Within r²SCAN, the (211) surface of SrRu4Sb12 (Im-3) (ending in Sb over SrRu2 and, on the other side, ending in Sb over Sb and Sb) is found to have an average surface energy of the two slab faces of 1.07 J m-2 and an average isotropic surface stress (positive = tensile) of 0.3 N/m.
A neutral O vacancy in spinel Cu2GeO4 (I41/amd) (O-rich) was studied in r²SCAN, where its unrelaxed defect formation energy equals 3.79 eV and its net magnetic moment change Δμ equals 0.0 μB.
The (100) surface plane of MgO (MgO termination above MgO) was studied in r²SCAN, where its calculated E<sub>g</sub>(surface) equals 4.34 eV.
Within r²SCAN+U, V<sub>Fe</sub><sup>0</sup> in Fe<sub>2</sub>LiKCs<sub>4</sub>F<sub>12</sub> (R-3m, no. 166) (Fe-rich) (remark: ends as Li on Fe's site beside a vacancy of Li) is found to have a defect formation energy of 11.85 eV.
Sb<sub>Ge</sub> in wurtzite-stannite ZnCu<sub>2</sub>GeS<sub>4</sub> (Pmn2<sub>1</sub>, no. 31) was studied in HSE, where its (1+/0) donor level above the valence band equals 0.78 eV, its (1+/0) donor level below the conduction band equals 0.99 eV, its (0/1−) acceptor level above the valence band equals 1.11 eV and its (0/1−) acceptor level below the conduction band equals 0.66 eV.
Within r²SCAN with HSE06 band edges, F<sub>O</sub> in scheelite HfGeO<sub>4</sub> is found to have an emission FWHM at 300 K for hole capture in charge state -1 of 0.77 eV.
Vac<sub>S</sub><sup>0</sup> in 1T-VS<sub>2</sub> (P-3m1, no. 164) (S-rich) was studied in r²SCAN+rVV10, where its defect formation energy equals 0.84 eV.
N vacancy in YAl3N4 (Cm) (site 2a at 0.57 0 0.27) was studied in DD-RSH-CAM (remark: further charges may be stable), where its (3+/2+) triple donor level above the valence band equals 0.94 eV, its (3+/2+) triple donor level below the conduction band equals 3.36 eV, its (2+/1+) double donor level above the valence band equals 1.87 eV, its (2+/1+) double donor level below the conduction band equals 2.43 eV, its (1+/0) donor level above the valence band equals 3.08 eV and its (1+/0) donor level below the conduction band equals 1.22 eV.
The (110) surface plane of Al<sub>2</sub>ZnO<sub>4</sub> spinel (Fd-3m, no. 227) (half a layer of Al termination above O) was studied in r²SCAN, where its E<sub>SS</sub> − E<sub>V</sub> (filled surface states) equals 0.84 eV, its empty surface state depth below E<sub>C</sub> equals 1.92 eV and its isotropic surface stress f (tensile positive) equals -0.2 N/m.
Within HSE, As<sub>i</sub> diffusion in hexagonal BN (P6<sub>3</sub>/mmc, no. 194) (q = -1) is found to have a migration energy in the (0 0 1) plane of 0.24 eV.
Within r²SCAN, the (010) surface of La3SbN2 (Pmmn) (ending in N over La and, on the other side, ending in LaSb over N) is found to have an average surface energy of the two slab faces of 0.72 J m-2 and an average isotropic surface stress (positive = tensile) of 1.2 N/m.
V<sub>S</sub> in AuBaSF (Cmme, no. 67) was studied in r²SCAN with HSE06 band edges, where its emission FWHM at 300 K for hole capture in charge state -2 equals 0.31 eV.
A configurationally random alloy of Mn<sub>1.5</sub>Ti<sub>1.5</sub>AlC (Pm-3m, no. 221) was studied in r²SCAN, where its average Ti–C bond length equals 2.08 Å and its average Mn–C bond length equals 2.01 Å.
The (010) surface plane of Hg<sub>2</sub>AgBS<sub>4</sub> (Pmn2<sub>1</sub>, no. 31) (S termination above Ag) was studied in r²SCAN, where its surface relaxation Δz of the outer S atoms (relative to the slab center, outward positive) equals 0.23 Å.
The (100) surface plane of Ag<sub>2</sub>GeS<sub>3</sub> (Cmc2<sub>1</sub>, no. 36) (AgS termination above GeS) was studied in r²SCAN, where its isotropic surface stress f (tensile positive) equals -0.1 N/m.
Within HSE, a nearest-neighbor V<sub>In</sub>–Zn<sub>Ga</sub> pair in ZnGaInO<sub>4</sub> (P2/m, no. 10) (an ordered alloy) (remark: Zn_Ga–v_In(-4) can rearrange into a lower defect; Zn_Ga–v_In(-4) may not be converged; Zn_Ga–v_In can rearrange into a lower defect) is found to have an E<sub>bind</sub> (energy cost of separating the pair) for Zn<sub>Ga</sub><sup>1-</sup> + V<sub>In</sub><sup>3-</sup> → (Zn<sub>Ga</sub>–V<sub>In</sub>)<sup>4-</sup> of -0.96 eV.
N<sub>O</sub> in TiSrO<sub>3</sub> (R-3c, no. 167) was studied in HSE (remark: further charges may be stable; By its imaginary polar vibration the perfect crystal would distort at 0 K, and these numbers are for the undistorted form), where its (3+/2+) triple donor level above the valence band equals 1.10 eV, its (3+/2+) triple donor level below the conduction band equals 2.30 eV, its (2+/1−) transition level above the valence band equals 1.60 eV and its (2+/1−) transition level below the conduction band equals 1.80 eV.
The (001) surface plane of Li<sub>2</sub>U<sub>3</sub>O<sub>15</sub>P<sub>2</sub> (I4<sub>1</sub>/amd, no. 141) (UO<sub>2</sub> termination above 2 O) was studied in r²SCAN, where its γ<sub>surf</sub> equals 0.40 J m-2.
Te<sub>Pb</sub> in rock-salt PbTe was studied in r²SCAN+rVV10 with HSE06 band edges (remark: further charges may be stable), where its N<sub>unpaired</sub> (q = +2) equals 0.00, its N<sub>unpaired</sub> (q = +1) equals 1 and its N<sub>unpaired</sub> (q = -2) equals 0.00.
F<sub>O</sub> in NdOCl (P4/nmm, no. 129) (in the growth that favours it most) was studied in r²SCAN with HSE06 band edges, where its formation energy for E<sub>F</sub> in the middle of the band gap equals -1.76 eV.
Within r²SCAN with HSE06 band edges, Vac<sub>O</sub> in VAlO<sub>4</sub> (C2/m, no. 12) (site 4i at 0.14 0 0.01) (remark: further charges may be stable) is found to have an emission FWHM at 300 K for hole capture in charge state +1 of 0.64 eV.
V<sub>Si</sub><sup>0</sup> in FeB-type HfSi (Si-rich) was studied in r²SCAN, where its defect formation energy equals 2.67 eV.
The (100) surface plane of CrTa<sub>2</sub>B<sub>2</sub> (P4/mbm, no. 127) (half a layer of Cr termination above B) was studied in r²SCAN, where its surface relaxation Δz of the outer Cr atoms (relative to the slab center, outward positive) equals -0.19 Å.
The (110) surface plane of Sb<sub>3</sub>O<sub>7</sub>F (Cmmm, no. 65) (half a layer of F termination above O) was studied in r²SCAN, where its γ<sub>surf</sub> equals 0.68 J m-2.
BaSnF₄ (P4/nmm) was studied in r²SCAN+rVV10, where its calculated monolayer energy gap equals 4.52 eV, its calculated E<sub>g</sub>,dir (monolayer) equals 4.95 eV and its calculated energy gap of an isolated layer including spin–orbit effects equals 4.51 eV.
The (110) surface plane of NaCl-type DySe (DySe termination above DySe) was studied in r²SCAN, where its isotropic surface stress f (tensile positive) equals 1.3 N/m.
The (10-14) surface plane of Cu<sub>3</sub>Ni (R-3m, no. 166) (Cu3Ni termination above Cu3Ni) was studied in r²SCAN, where its surface relaxation Δz of the outer Cu atoms (relative to the slab center, outward positive) equals 0.01 Å and its surface relaxation Δz of the outer Ni atoms (relative to the slab center, outward positive) equals -0.11 Å.
Within r²SCAN+rVV10, a random alloy of Sn0.939Si0.061Se2 (P-3m1) is found to have an average Sn–Se bond length of 2.71 Å and an average Si–Se bond length of 2.52 Å.
Within r²SCAN+U, the (101) surface plane of V<sub>3</sub>CaO<sub>8</sub> (C2/m, no. 12) (O termination above O and 2 O, from the bulk band edges) is found to have an electron affinity χ of 5.74 eV.
Within r²SCAN with HSE06 band edges, V<sub>Sn</sub> in wurtz-kesterite SnZnLi<sub>2</sub>Se<sub>4</sub> is found to have a (2+/1+) double donor level above the valence band of 0.68 eV, a (2+/1+) double donor level below the conduction band of 1.89 eV, a (1+/0) donor level above the valence band of 1.27 eV, a (1+/0) donor level below the conduction band of 1.31 eV, a (0/2−) transition level above the valence band of 1.99 eV and a (0/2−) transition level below the conduction band of 0.58 eV.
The (20-1) surface plane of VNb<sub>2</sub>Se<sub>4</sub> (C2/m, no. 12) (Se termination above Se and Nb) was studied in r²SCAN, where its surface relaxation Δz of the outer Se atoms (relative to the slab center, outward positive) equals 0.01 Å.
The (001) surface of Ho3Pt (Pnma) (ending in Pt over Ho) was studied in r²SCAN, where its γ<sub>surf</sub> equals 1.25 J m-2.